Calculated properties

According to rev-vdW-DF2, ordered NbMoS₁.₅SeTe₁.₅ [Pm] has a N(E) within ~0.4 eV of EF of 0.451 states/eV per atom and a ΔE_mix vs. Pm Mo₄S₃Se₂Te₃ and Pm Nb₄S₃Se₂Te₃ of -14.82 meV per atom.
At the DFT (PBEsol) level, the (010) surface of Fe₂Co intermetallic [Fmmm] (film 4.0 angstroms in thickness) shows an average nearest-neighbor distance ⟨dNN⟩ of 2.359 angstrom, an extent of the slab's atomic coordinates along the surface normal of 1.945 angstrom and a separation of the closest pair of atoms of 2.289 angstrom.
According to DFT (PBEsol), the (110) surface of zinc-blende CdTe [F4̄3m] (film 9.2 angstroms in thickness) has an average nearest-neighbor distance ⟨dNN⟩ of 2.765 angstrom, an extent of the slab's atomic coordinates along the surface normal of 7.370 angstrom and a separation of the closest pair of atoms of 2.759 angstrom.
At the PET-MAD-S 1.6 (machine-learned potential) level, ordered Sn₀.₅Ge₀.₅S₀.₅Se₀.₅ [R3m] (remark: doubtful: it relaxed to a cell whose proportions differ from the given one's by over 8%) shows a bulk modulus B of 26 GPa.
According to DFT-LDA, a 2D slab of lead bromide (PbBr₂) [R3̄m] (2-layer) has a CBM depth below vacuum of 4.7 eV.
As measured, SiO2 (quartz, P3121) has a mean surface energy of 0.78 J/m² (powder). According to DFT (PBE), the (0001) surface of quartz (SiO₂) [P3₂21] (film 5.5 angstroms in thickness) (remark: doubtful: it includes the strain energy of another functional's geometry) has a surface energy σ of 2.3 J/m^2.
According to SevenNet-l3i5 (machine-learned potential), palladium nickel silicide (PdNiSi₂) [Pmc2₁] has an E_f of -0.5 eV atom⁻¹.
According to HSE06 hybrid DFT, Sr_Rb in cubic RbMgF₃ (dopant: Sr, 25%) (remark: doubtful: the moment doesn't fit the electron count, so bands are partly filled on this k-mesh) has a theoretical largest spacing between adjacent energy levels near the Fermi level of 8.433 eV, a theoretical energy of the lowest unoccupied state relative to the highest occupied state of 0.000 eV, a total spin moment per cell of 0.750 Bohr magnetons and a maximum spin magnetic moment on a single atom of 0.045 Bohr magnetons.
At the DFT (PBE) level, Au₃CuSn₄ intermetallic [C2/m] shows an E_f of -0.2 eV atom⁻¹.
At the DFT (PBEsol) level, Zn substituting for Hg (site 2 of 2) in a sheet of Hg6Si2O7 (8.33% Zn) shows a CBM depth below vacuum of 3.8 eV.
At the DFT (PBE) level, the (100) surface of AlMo intermetallic [Cmmm] (film 9.9 angstroms in thickness) (remark: doubtful) shows a N(E) within ~0.2 eV of EF of 0.824 states/eV per atom.
According to DFT (PBE), a neutral Al vacancy (site 5 of 5) in WMoAl10 [P312] (36-atom cell) has a mean radial displacement of the defect's first coordination shell (positive outward) of -0.027 angstrom and a largest host-atom relaxation distance of 0.146 angstrom.